Computed values

1. tetragonal Ti5Pt4Au in No. 123: PET-OMat-S (machine-learned potential) bulk elastic modulus 172 GPa
2. orthorhombic Ti3VO8 in No. 71, at the lattice parameters of HfTi3O8: r2SCAN magnetic moment per atom 0.08 μB per atom
3. kesterite Cu2ZnSnSe4, biaxial ε∥ = +1.5%, (110) plane: r2SCAN elastic strain energy 3.648 meV atom⁻¹, average in-plane stress (σxx + σyy)/2 (tensile > 0) 1.701 GPa
4. CSe2 in P42/mnm: rVV10 computed Eg (direct) 2.197 eV